Measurements on Nb2O5 (phase not stated) find an ionisation energy of 7.79 eV. PBE+D3(BJ) gives a free-standing 2D crystal of Nb2O5 [P21/m] (2 layers) an ionization energy of 9.3 eV.

DFT (LDA) predicts that the (100) surface of orthorhombic NiGe [Pnma] (5.4 Å film) has a WF of 4.5 eV.

DFT-PBE predicts that the (010) TiSi surface [Cmmm] (12.3 Å film) (remark: doubtful: it includes the strain energy of another functional's geometry) has a surface formation energy of 1.1 J/m2.

HSE06@PBE gives the (110) NbNO surface [I41md] (4.2 Å film) an electron affinity χ of 3.8 eV.

PET-OMat-S (machine-learned potential) gives the (010) Cd2BeSSe2 surface [Imm2] (18.4 Å film) a surface formation energy of 0.3 J/m2.

PBE+D3(BJ) predicts that a S-on-Se substitution (site 2 of 3) in Mo2Se3Te [P3m1] (1 in 12) has an a-axis length of 3.322 angstrom, a c-axis lattice parameter of 12.93 angstrom, a mean dopant-site bond length (CN = 3) of 2.416 angstrom and a volume change per atom of -0.771 %.

r2SCAN+SOC predicts that Cd on a lattice site in In [Im-3m] (1 in 32) (remark: doubtful) has a D(E) averaged from about 0.4 eV below to about 0.4 eV above EF of 0.492 states/eV per atom.

DFT-r2SCAN predicts that a free-standing 2D crystal of PtS2 has an electron affinity χ of 4.7 eV.